First-principles data

orthorhombic Al5Ru6W (Cmmm) by HSEsol → average DOS within approximately ±0.4 eV of the Fermi level 0.335 states/eV per atom
tetragonal Ga2CuPd4Mn (P4/mmm), at p = 6 GPa by LDA → average DOS within approximately ±0.4 eV of the Fermi level 0.413 states/eV per atom, largest local magnetic moment (spin contribution) 3.429 Bohr magnetons
hexagonal NbSe2 (niobium(IV) selenide) (P63mc) by LDA → average DOS within approximately ±0.4 eV of the Fermi level 0.744 states/eV per atom
tetragonal Mg3Ni2Mn (P4/mmm) by PBEsol (remark: not the ground state) → average DOS within approximately ±0.4 eV of the Fermi level 0.628 states/eV per atom, maximum zone-centre vibrational frequency of the computational cell 305.4 1/cm, largest local magnetic moment (spin contribution) 3.382 Bohr magnetons
Mo2Re2S7Se (P3m1) by LDA → average DOS within approximately ±0.4 eV of the Fermi level 0.524 states/eV per atom
HfV6P4 (P-6m2), on the lattice of HfCr6P4 by vdW-DF3-opt1 → average DOS within approximately ±0.4 eV of the Fermi level 0.794 states/eV per atom
tetragonal Ni6Fe6CoMn3 (I4mm), uniaxial [001] strain of +3% by PBEsol → average DOS within approximately ±0.4 eV of the Fermi level 1.206 states/eV per atom, spin polarization around the Fermi energy 8.91 %, largest local magnetic moment (spin contribution) 2.993 Bohr magnetons, strain energy 6.302 meV per atom, uniaxial tensile stress (negative in compression) 6.206 GPa
monoclinic Ni3Co3Ru2Ta2Ti2 (Cm) by PBEsol → average DOS within approximately ±0.4 eV of the Fermi level 1.304 states/eV per atom
orthorhombic AsO2 (arsenic dioxide) (Pmna), at p = 4.5 GPa by vdW-DF-C09 → average DOS within approximately ±0.4 eV of the Fermi level 0.041 states/eV per atom
tetragonal Bi2ScBa7O2 (I4/mmm) by r2SCAN → average DOS within approximately ±0.4 eV of the Fermi level 0.764 states/eV per atom
NbW3S4Se4 (Imm2) by rVV10 → average DOS within approximately ±0.4 eV of the Fermi level 0.341 states/eV per atom
Nb2Sn2S7Se (P3m1) by PBEsol+SOC → average DOS within approximately ±0.4 eV of the Fermi level 0.336 states/eV per atom
tetragonal Sn2Ni2Np (I4/mmm) by HLE17 → average DOS within approximately ±0.4 eV of the Fermi level 1.050 states/eV per atom, largest local magnetic moment (spin contribution) 4.447 Bohr magnetons
pyrite lithium superoxide by r²SCAN-L → average DOS within approximately ±0.4 eV of the Fermi level 1.246 states/eV per atom
orthorhombic MoReVNbB4 (Amm2), under biaxial strain of -0.5% in the (100) plane by PBEsol → average DOS within approximately ±0.4 eV of the Fermi level 0.425 states/eV per atom, strain energy 1.004 meV per atom, average in-plane stress (tensile positive) -3.164 GPa
orthorhombic Al12Rh3Ir (Imm2) by BLYP → average DOS within approximately ±0.4 eV of the Fermi level 0.210 states/eV per atom
orthorhombic Hf13Ba2O22 (Cmce) by r2SCAN → average DOS within approximately ±0.4 eV of the Fermi level 0.273 states/eV per atom
Co2PtSiGe (Amm2), at 4 GPa by v2-sregTM → average DOS within approximately ±0.4 eV of the Fermi level 0.580 states/eV per atom, largest local magnetic moment (spin contribution) 1.161 Bohr magnetons
monoclinic HfSc5N5 (C2/m) by r²SCAN+SOC → average DOS within approximately ±0.4 eV of the Fermi level 0.279 states/eV per atom
tetragonal ZnRu3Ta8 (P4/mmm), at p = 4 GPa by HISS+SOC → average DOS within approximately ±0.4 eV of the Fermi level 0.488 states/eV per atom
orthorhombic Sn3Pd2Ni6Sb (Pmm2), uniaxial [001] strain of +0.5% by r2SCAN → average DOS within approximately ±0.4 eV of the Fermi level 0.618 states/eV per atom, strain energy 0.175 meV per atom, uniaxial tensile stress (negative in compression) 0.699 GPa
orthorhombic Ni4Zr2HfGe4 (Immm), uniaxial [100] strain of +0.5% by vdW-DF2 → average DOS within approximately ±0.4 eV of the Fermi level 0.445 states/eV per atom
orthorhombic PtFeBaP2 (F222), -4.5% strain along the [110] axis, no transverse cell relaxation by r2SCAN → average DOS within approximately ±0.4 eV of the Fermi level 0.567 states/eV per atom, largest local magnetic moment (spin contribution) 2.279 Bohr magnetons
TaVSe5 (P-1) by r2SCAN → average DOS within approximately ±0.4 eV of the Fermi level 0.523 states/eV per atom
CrAsSiO (Pmmn), spins up-up-down-down by LDA → average DOS within approximately ±0.4 eV of the Fermi level 0.326 states/eV per atom, largest local magnetic moment (spin contribution) 2.791 Bohr magnetons, E − E(FM start) -59.02 meV per Cr atom
monoclinic Mo3CrV8 (C2/m) by SCAN+rVV10 → average DOS within approximately ±0.4 eV of the Fermi level 1.123 states/eV per atom
MgFeIr (Imma), spins parallel by r2SCAN → average DOS within approximately ±0.4 eV of the Fermi level 0.774 states/eV per atom, spin polarization around the Fermi energy -21.30 %, largest local magnetic moment (spin contribution) 2.686 Bohr magnetons
hexagonal Bi2GaLa (P6/mmm) by r2SCAN → average DOS within approximately ±0.4 eV of the Fermi level 0.264 states/eV per atom
Ti12AlSi5C6 (P-62m) by PBEsol → average DOS within approximately ±0.4 eV of the Fermi level 0.370 states/eV per atom
Zr2Ti2Si3GeTe4 (C2) by HSEsol → average DOS within approximately ±0.4 eV of the Fermi level 0.163 states/eV per atom
orthorhombic ZnCu2GeSTe3 (Amm2), at p = 3 GPa by PBEsol → average DOS within approximately ±0.4 eV of the Fermi level 0.308 states/eV per atom
orthorhombic VNbB2 (Amm2) by r2SCAN → average DOS within approximately ±0.4 eV of the Fermi level 0.281 states/eV per atom